Ni-Mn-Fe compound Ni4Mn3Fe (#139)
functional: DFT-PBEsol
θD from elastic constants: 378.9 K

Al1 Ga1 Mg1 S2 Se2 (#5)
functional: PET-MAD-S 1.6 (machine-learned potential)
θD from elastic constants: 300.6 K

Ag2 Cd1 Ge1 S1 Te3 (#40)
functional: PET-OMat-S (machine-learned potential)
θD from elastic constants: 165.7 K

Au-In compound Au5In (#10)
functional: DFT-PBEsol
θD from elastic constants: 151.7 K

Al1 As5 B1 Ga3 (#44)
functional: MACE-MPA-0+D3(BJ) (machine-learned potential)
θD from elastic constants: 314.3 K

As1 Mg1 P1 (#33)
functional: MACE-MPA-0 (machine-learned potential)
θD from elastic constants: 279.9 K

B1 Br1 Cl4 La4 (#12)
functional: DFT-PBEsol
θD from elastic constants: 162.8 K

W-Ir-Rh compound WIrRh (#11)
functional: DFT-PBEsol
θD from elastic constants: 427.7 K

Al5N2PSbAs (Cm)
functional: SevenNet-l3i5 (machine-learned potential)
θD from elastic constants: 354.5 K

Ga1 In4 P1 Sb4 (#8)
functional: DFT-PBEsol
θD from elastic constants: 219.5 K

barium strontium titanium oxide (Ba2Sr4TiO8) (#139)
functional: rigid-ion Morse (force field)
θD from elastic constants: 351.9 K

zirconium titanium vanadium carbide (ZrTi3V2C6) (#12)
functional: DFT-PBEsol
θD from elastic constants: 887.5 K